| formula | symmetry | theory | mean distance between the scandium site and the 4 closest atoms [angstrom] |
|---|---|---|---|
| ZnCdSc4Se8 | C2 | DFT (PBEsol) | 2.560 |
| In3ScN4 | Pc | r2SCAN meta-GGA | 2.111 |